{"formula": "NbS2ICl", "sg": "Cm", "xc": "r²SCAN+rVV10", "mass density [g/cm³]": 4.12, "formation energy with respect to competing phases [meV atom⁻¹]": 28, "crystal binding energy relative to isolated atoms [eV atom⁻¹]": 4.14}
{"formula": "magnesium indium sulfide (MgIn2S4)", "sg": "Imma", "xc": "DFT (PBE)", "mass density [g/cm³]": 3.97, "formation energy with respect to competing phases [meV atom⁻¹]": 7, "crystal binding energy relative to isolated atoms [eV atom⁻¹]": 3.45, "observed": "MgIn2S4 (spinel, Fd-3m): density 4.132 g/cm³ (X-ray density)"}